DFT results

According to r²SCAN on HSE06 geometries, Ir on Al's site in wurtzite AlN (P63mc) (charge -2, spin 1, about C3v symmetry, nucleus: N with 3 Al at 1.82 to 1.83 Å and 1 Ir at 2.25 Å, 2.25 Å from the atom with the most spin, mean of 3 alike) has a quadrupole coupling eQVzz/h of ¹⁴N of 1.29 MHz and a net spin on the atom (in its Voronoi cell) of 0.094 electrons.